MnSnO3 (R3c), Ga substituting for Sn, 1 in 8
functional: r2SCAN
remark: doubtful: it includes the strain energy of another functional's geometry
ΔE_sub: -0.15 eV

Ti3VSi2Ge2 (Pmmm), In substituting for Ge, 1 in 8
functional: r2SCAN
ΔE_sub: 1.16 eV

HgZnTe2 (R3m), Zn-site Sb, 1 out of 7
functional: PBE
remark: doubtful: it includes the strain energy of another functional's geometry
ΔE_sub: 1.72 eV

NaZnAs (P4/nmm), Cu substituting for Zn, 1 in 8
functional: PBE
remark: doubtful: it includes the strain energy of another functional's geometry
ΔE_sub: 0.36 eV

Sn2SiGe3 (P3m1), Ga substituting for Sn (site 2 of 2), 1 in 8
functional: PBE
ΔE_sub: -0.13 eV

TaSiC2 (P3m1), Ta-site In (site 1 of 4), 1 out of 12
functional: MACE-MPA-0 (machine-learned potential)
ΔE_sub: 1.74 eV

HfMoC (P3m1), Mn substituting for Hf, 1 in 9
functional: SevenNet-0 (machine-learned potential)
ΔE_sub: 2.00 eV

AgCu2Sn (P-6m2), Sn-site Cd, 1 out of 8
functional: PET-OMat-S (machine-learned potential)
ΔE_sub: 0.35 eV